r2SCAN+rVV10 run on Mo(110), with half a layer of O in threefold hollows (2×1), surface O atom (bonded to 3 Mo, and to Zr of the adsorbate; 0.1 Å above the adsorbate-free surface's top heavy atom; one of 2 alike) beside intact adsorbed ZrCp(NMe2)3, coverage 0.89 per nm² (remark: at best metastable, as a reacted form is lower) finished: minimum O–Mo bond length = 2.07 Å, maximum O–Mo bond length = 2.10 Å, substrate–adsorbate bond distance d(O–Zr) = 2.16 Å